[PBEsol on HSE06 geometries] Al2O3/GaN(0001) interface, Ga vacancy (charge +3; 6.1 Å into the GaN from the interface at the Ga face (0001) of GaN; nearest its centre are N at 0.7 Å, N at 1.6 Å and N at 1.7 Å) in a stack (remark: atoms' shifts narrowly missed their lab check; one small model of the interface; the glass has partly ordered; atoms move off their sites): defect-induced initial-state N 1s core-level shift for one atom 0.7 Å from the defect center = 4.53 eV, defect-induced initial-state N 1s core-level shift for one atom 1.6 Å from the defect center = 2.74 eV, defect-induced initial-state N 1s core-level shift for one atom 1.7 Å from the defect center = 2.46 eV, defect-induced initial-state N 1s core-level shift for one atom 2.0 Å from the defect center = -0.45 eV, initial-state Ga 2p binding-energy shift caused by the defect (one atom 3.1 Å from the defect's centre, the 4th highest in value of 4 sorts there) = 0.36 eV, defect-induced Ga 2p core-level binding energy shift (initial-state approximation, single atom at 3.1 Å from the defect centre, 3rd highest in value of 4 groups there) = 0.42 eV
[PBEsol on HSE06 geometries] Si(111)–Si3N4 interface, N vacancy (charge -1; 1.2 Å into the amorphous Si3N4 from the interface; nearest its centre are Si at 1.6 Å, Si at 1.7 Å and Si at 2.1 Å) in a stack (remark: atoms' shifts narrowly missed their lab check; one small model of the interface): initial-state contribution to the defect-induced N 1s binding-energy shift ΔEB of an individual atom 3.0 Å from the defect center (algebraically lower of 2 distinct shifts at that distance) = -0.26 eV, defect-induced chemical shift of the nitrogen 1s binding energy (initial state, one atom, higher-valued of 2 environments at 3.0 Å from the defect centre) = -0.09 eV, defect-induced initial-state Si 2p core-level shift for one atom 3.1 Å from the defect center = -0.11 eV, defect-induced initial-state N 1s core-level shift for one atom 3.2 Å from the defect center = -0.59 eV, defect-induced initial-state Si 2p binding-energy shift averaged over 2 atoms 3.4 Å from the defect center = -0.12 eV, initial-state contribution to the defect-induced N 1s binding-energy shift ΔEB of an individual atom 3.5 Å from the defect center (algebraically lower of 2 distinct shifts at that distance) = -0.60 eV